Calculated properties

We ran r2SCAN on a neutral As vacancy (site 2 of 2) in In4NAs3 (space group Amm2) (32-atom cell) and found that its mean outward NN displacement Δr around the defect is -0.285 Å and its maximum host-atom displacement is 0.574 Å. When the (111) surface plane of nickel indium nitride (Ni6In2N) (space group Fm-3m, No. 225) (13.0 Å film) is calculated with PBEsol, the density of electronic states g(E) within roughly 0.2 eV on either side of the Fermi level is 0.756 states/eV per atom. We ran PBEsol on niobium boride (NbB) (space group I41/amd, No. 141) and found that its density of electronic states g(E) within roughly 0.4 eV on either side of the Fermi level is 0.267 states/eV per atom. When intermetallic CrCoNiPt (space group Pmmm, No. 47) is calculated with PBEsol+SOC (remark: doubtful), the density of electronic states g(E) within roughly 0.4 eV on either side of the Fermi level is 1.366 states/eV per atom, the maximum local spin moment is 1.940 μB and the max. abs. orbital moment on a single atom is 0.029 μB.